Simulation summary

Formula; Symmetry; Method; Remark; Highest phonon wavenumber at q = 0 (without LO–TO splitting) [cm^-1]
SnGeC14; Amm2; GFN1-xTB (tight binding); without LO-TO splitting; 1235